LaVO₂(IO₃)₄·H₂O (space group P2₁)
functional: r2SCAN shifted to the HSE06 gap
onset of direct absorption at 1 per μm: 4.35 eV
computed onset above band gap: 0.05 eV
onset of direct absorption at 10 per μm: 4.77 eV
direct absorption at 589 nm: 0.00 per μm
efficiency of an ideal solar cell 0.5 μm thick by direct absorption: 0.0 %

Rb₂CaVCl₆ (space group Fm-3m)
functional: r2SCAN+U+rVV10
nearest neighbours (V–Cl): 2.48 Å
nearest neighbours (Ca–Cl): 2.66 Å
nearest neighbours (Rb–Cl): 3.64 Å

Zr₂VS₄ (space group C2/m)
functional: DFT (r2SCAN)
quadrupole coupling size (V): 2.02 MHz
highest NQR line (V): 0.397 MHz

La₂OCl₃ (space group C2/m)
functional: r2SCAN+rVV10
volume: 25.3 Å³/atom

Sc2TiTaN4 (space group P2/m)
functional: DFT (r2SCAN)
permittivity at 633 nm (ε1): -8.5
permittivity at 633 nm (ε2): 4.4

HfCoIn (space group Cmcm)
functional: DFT (r2SCAN)
mean interband ε2 from 800 to 2500 nm: 35

LaNi₂Bi₂ (space group P4/nmm)
functional: DFT (r2SCAN)
states at the Fermi level: 0.46 per eV per atom

Sc12In3Ga (space group P4/mmm)
functional: DFT (r2SCAN)
bulk modulus: 66 GPa

CrNb₃Se₆ (space group P6₃22)
functional: DFT (r2SCAN)
shear modulus: 56.8 GPa
Young's modulus: 135 GPa
Poisson ratio: 0.19
density: 6.58 g/cm³
hydrostatic bulk modulus: 69.8 GPa
universal anisotropy index: 0.16

Y₃Mg₉Pd₂ (space group Immm)
functional: DFT (r2SCAN)
mean Bader charge (Y): 1.29 e
mean Bader charge (Pd): -3.46 e

URu₆P₄ (space group P-6m2)
functional: DFT (r2SCAN)
nearest neighbours (Ru–P): 2.33 Å
nearest neighbours (U–P): 2.97 Å

La₃ZnN (space group R-3c)
functional: r2SCAN+rVV10
field gradient Vzz (La): -23.6 ×10²¹ V/m²
field gradient's asymmetry (La): 0.08
quadrupole coupling size (La): 118 MHz
highest NQR line (La): 25.2 MHz
field gradient Vzz (Zn): -2.53 ×10²¹ V/m²
field gradient's asymmetry (Zn): 0.00

Co₃GaAl₂ (space group P4/mmm)
functional: DFT (r2SCAN)
nearest neighbours (Co–Al): 2.46 Å
nearest neighbours (Co–Ga): 2.46 Å

Ca2NiRh3Si4 (space group P-4m2)
functional: DFT (r2SCAN)
volume: 16.3 Å³/atom

La2CoCuC (space group P4/mmm)
functional: DFT (r2SCAN)
computed band gap: 0.00 eV

RbBe₂InF₈ (space group C2/m)
functional: DFT (r2SCAN)
electrons per atom (filled shells, Rb 4p): 6.0
band centre from the valence band top (filled shells, Rb 4p): -6.28 eV
electrons per atom (filled shells, In 5s): 0.4
band centre from the valence band top (filled shells, In 5s): -5.31 eV
electrons per atom (filled shells, In 5p): 0.5
band centre from the valence band top (filled shells, In 5p): -3.58 eV